AlZn₂AgSe₄ in I4̄2m, No. 121 was studied in Boltzmann equation in r2SCAN, where its share of the lattice thermal conductivity that is tunnelling between modes in r2SCAN at 300 K equals 3.36 %, its ratio of the best direction's lattice thermal conductivity to the worst's at 300 K by the Boltzmann equation in r2SCAN equals 1.16, its lattice thermal conductivity in its worst direction at 300 K by the Boltzmann equation in r2SCAN equals 2.83 W/(m K), its mean width of the phonons, as a share of their frequency, in r2SCAN at 300 K equals 2.0 % and its mean lattice thermal conductivity at 300 K by the Boltzmann equation in r2SCAN equals 3.13 W/(m K). Within Boltzmann equation in r2SCAN, Ga₃Ag₃SiS₈ in P4̄, No. 81 is found to have a share of the lattice thermal conductivity that is tunnelling between modes in r2SCAN at 300 K of 12.94 %, a ratio of the best direction's lattice thermal conductivity to the worst's at 300 K by the Boltzmann equation in r2SCAN of 1.12, a lattice thermal conductivity in its worst direction at 300 K by the Boltzmann equation in r2SCAN of 1.00 W/(m K), a mean width of the phonons, as a share of their frequency, in r2SCAN at 300 K of 3.2 % and a mean lattice thermal conductivity at 300 K by the Boltzmann equation in r2SCAN of 1.09 W/(m K). ZrSr₆O₈ in Fm3̄m, No. 225 was studied in Boltzmann equation in r2SCAN, where its share of the lattice thermal conductivity that is tunnelling between modes in r2SCAN at 300 K equals 7.70 %, its ratio of the best direction's lattice thermal conductivity to the worst's at 300 K by the Boltzmann equation in r2SCAN equals 1.00, its lattice thermal conductivity in its worst direction at 300 K by the Boltzmann equation in r2SCAN equals 4.79 W/(m K), its mean width of the phonons, as a share of their frequency, in r2SCAN at 300 K equals 2.9 % and its mean lattice thermal conductivity at 300 K by the Boltzmann equation in r2SCAN equals 4.79 W/(m K). Within Boltzmann equation in r2SCAN, RaNb8O14 in Pbam is found to have a share of the lattice thermal conductivity that is tunnelling between modes in r2SCAN at 300 K of 7.30 %, a ratio of the best direction's lattice thermal conductivity to the worst's at 300 K by the Boltzmann equation in r2SCAN of 1.40, a lattice thermal conductivity in its worst direction at 300 K by the Boltzmann equation in r2SCAN of 5.23 W/(m K), a mean width of the phonons, as a share of their frequency, in r2SCAN at 300 K of 1.3 % and a mean lattice thermal conductivity at 300 K by the Boltzmann equation in r2SCAN of 6.10 W/(m K). Within Boltzmann equation in r2SCAN, ScCuSrS₃ in Cmcm, No. 63 is found to have a share of the lattice thermal conductivity that is tunnelling between modes in r2SCAN at 300 K of 7.40 %, a ratio of the best direction's lattice thermal conductivity to the worst's at 300 K by the Boltzmann equation in r2SCAN of 2.06, a lattice thermal conductivity in its worst direction at 300 K by the Boltzmann equation in r2SCAN of 1.96 W/(m K), a mean width of the phonons, as a share of their frequency, in r2SCAN at 300 K of 2.6 % and a mean lattice thermal conductivity at 300 K by the Boltzmann equation in r2SCAN of 2.72 W/(m K). Within Boltzmann equation in r2SCAN, KLiS in P63/mmc is found to have a share of the lattice thermal conductivity that is tunnelling between modes in r2SCAN at 300 K of 2.39 %, a ratio of the best direction's lattice thermal conductivity to the worst's at 300 K by the Boltzmann equation in r2SCAN of 1.60, a lattice thermal conductivity in its worst direction at 300 K by the Boltzmann equation in r2SCAN of 2.75 W/(m K), a mean width of the phonons, as a share of their frequency, in r2SCAN at 300 K of 1.9 % and a mean lattice thermal conductivity at 300 K by the Boltzmann equation in r2SCAN of 3.86 W/(m K). Within Boltzmann equation in r2SCAN, scheelite-type WBaO₄ in I4₁/a, No. 88 is found to have a share of the lattice thermal conductivity that is tunnelling between modes in r2SCAN at 300 K of 8.60 %, a ratio of the best direction's lattice thermal conductivity to the worst's at 300 K by the Boltzmann equation in r2SCAN of 1.19, a lattice thermal conductivity in its worst direction at 300 K by the Boltzmann equation in r2SCAN of 2.22 W/(m K), a mean width of the phonons, as a share of their frequency, in r2SCAN at 300 K of 2.5 % and a mean lattice thermal conductivity at 300 K by the Boltzmann equation in r2SCAN of 2.49 W/(m K). Experiment gives it a thermal conductivity of 3 W/(m K) (single crystal, 298 K). Within Boltzmann equation in r2SCAN, ScGaO3 in P63cm is found to have a share of the lattice thermal conductivity that is tunnelling between modes in r2SCAN at 300 K of 6.24 %, a ratio of the best direction's lattice thermal conductivity to the worst's at 300 K by the Boltzmann equation in r2SCAN of 1.04, a lattice thermal conductivity in its worst direction at 300 K by the Boltzmann equation in r2SCAN of 12.85 W/(m K), a mean width of the phonons, as a share of their frequency, in r2SCAN at 300 K of 1.7 % and a mean lattice thermal conductivity at 300 K by the Boltzmann equation in r2SCAN of 13.03 W/(m K). EuLi₂SiTe₄ in I4̄2m, No. 121 was studied in Boltzmann equation in r2SCAN, where its share of the lattice thermal conductivity that is tunnelling between modes in r2SCAN at 300 K equals 7.07 % and its mean width of the phonons, as a share of their frequency, in r2SCAN at 300 K equals 2.7 %. SnCdCu₂Se₃S in Cm, No. 8 was studied in Boltzmann equation in r2SCAN, where its share of the lattice thermal conductivity that is tunnelling between modes in r2SCAN at 300 K equals 1.99 % and its mean width of the phonons, as a share of their frequency, in r2SCAN at 300 K equals 4.0 %. Within Boltzmann equation in r2SCAN, Cu2ZnSiS4 in Pc is found to have a share of the lattice thermal conductivity that is tunnelling between modes in r2SCAN at 300 K of 2.47 %, a ratio of the best direction's lattice thermal conductivity to the worst's at 300 K by the Boltzmann equation in r2SCAN of 1.17, a lattice thermal conductivity in its worst direction at 300 K by the Boltzmann equation in r2SCAN of 5.77 W/(m K), a mean width of the phonons, as a share of their frequency, in r2SCAN at 300 K of 2.6 % and a mean lattice thermal conductivity at 300 K by the Boltzmann equation in r2SCAN of 6.14 W/(m K). SnFeAg₂S₄ in I4̄, No. 82 was studied in Boltzmann equation in r2SCAN, where its share of the lattice thermal conductivity that is tunnelling between modes in r2SCAN at 300 K equals 10.04 % and its mean width of the phonons, as a share of their frequency, in r2SCAN at 300 K equals 3.7 %. MnSrSbF in P4/nmm, No. 129 was studied in Boltzmann equation in r2SCAN, where its share of the lattice thermal conductivity that is tunnelling between modes in r2SCAN at 300 K equals 2.31 % and its mean width of the phonons, as a share of their frequency, in r2SCAN at 300 K equals 1.8 %. SnAg₂Te₂Se in Cmc2₁, No. 36 was studied in Boltzmann equation in r2SCAN, where its share of the lattice thermal conductivity that is tunnelling between modes in r2SCAN at 300 K equals 13.49 %, its ratio of the best direction's lattice thermal conductivity to the worst's at 300 K by the Boltzmann equation in r2SCAN equals 1.13, its lattice thermal conductivity in its worst direction at 300 K by the Boltzmann equation in r2SCAN equals 0.61 W/(m K), its mean width of the phonons, as a share of their frequency, in r2SCAN at 300 K equals 7.7 % and its mean lattice thermal conductivity at 300 K by the Boltzmann equation in r2SCAN equals 0.64 W/(m K). Mn3Si2Se6 in P-31c was studied in Boltzmann equation in r2SCAN, where its share of the lattice thermal conductivity that is tunnelling between modes in r2SCAN at 300 K equals 15.95 % and its mean width of the phonons, as a share of their frequency, in r2SCAN at 300 K equals 2.6 %. double perovskite LuBa₂SbO₆ was studied in Boltzmann equation in r2SCAN, where its share of the lattice thermal conductivity that is tunnelling between modes in r2SCAN at 300 K equals 4.78 %, its ratio of the best direction's lattice thermal conductivity to the worst's at 300 K by the Boltzmann equation in r2SCAN equals 1.00, its lattice thermal conductivity in its worst direction at 300 K by the Boltzmann equation in r2SCAN equals 5.67 W/(m K), its mean width of the phonons, as a share of their frequency, in r2SCAN at 300 K equals 1.9 % and its mean lattice thermal conductivity at 300 K by the Boltzmann equation in r2SCAN equals 5.67 W/(m K).